- LiHfON (P4/mmm): r2SCAN meta-GGA E_above_hull 36 meV atom⁻¹, cohesive energy 6.25 eV per atom, volumetric mass density 8.74 g/cm^3, DFT+SOC formation energy -2.356 eV per atom
- C$_{15}$H$_{10}$ClFO$_{2}$S (No. 2): r2SCAN+rVV10 C 2p orbital occupancy per atom 2.8, VBM-referenced center of mass of the occupied C 2p partial DOS -5.27 eV, H 1s orbital occupancy per atom 0.7, VBM-referenced center of mass of the occupied H 1s partial DOS -6.22 eV, O 2p orbital occupancy per atom 4.5, VBM-referenced center of mass of the occupied O 2p partial DOS -4.32 eV
- ZnAlCrO$_{4}$ (No. 74): r2SCAN+U m$_{e}$*[010] 1.1 m_e, electron m* (∥ a) 1.6 m_e, electron effective mass along c 1.8 m_e
- Sc3Hf3FeTe2 (Amm2): r2SCAN meta-GGA cell volume per atom 21.2 Å³ per atom
- CuSb$_{2}$ (No. 164): r2SCAN+rVV10 L* (CIELAB colour) 92, CIELAB a* -1, b* value 3, C* (CIELAB color) 3
- Sm$_{2}$Ir$_{3}$Ge$_{5}$ (No. 72): r2SCAN meta-GGA volume-normalised absorption cross-section of a small spherical particle in water over 400–700 nm 12 μm²/μm³, volume-normalised absorption cross-section of a small spherical particle in water over 700–1350 nm 6.5 μm²/μm³
- Sr$_{2}$GaSi (No. 11): r2SCAN meta-GGA free-carrier plasma energy without interband screening 2.12 eV, smallest eigenvalue of the unscreened plasma frequency tensor 1.25 eV, energy of the lowest-lying plasmon 11.69 eV, absorptance averaged over the solar spectrum in the opaque limit 59 %, visible transmittance T$_{vis}$ at a film thickness of 10 nm 33 %, spectral extent of optical hyperbolicity 0.13 eV
- Pd2TbGe2 (No. 139): r2SCAN meta-GGA interband part of Im ε(ω) at a photon energy of 0.5 eV 36, interband part of Im ε(ω) at a photon energy of 0.75 eV 34, interband part of Im ε(ω) at a photon energy of 1 eV 25, interband part of Im ε(ω) at a photon energy of 1.25 eV 18, interband part of Im ε(ω) at a photon energy of 1.5 eV 13, interband part of Im ε(ω) at a photon energy of 2 eV 9.3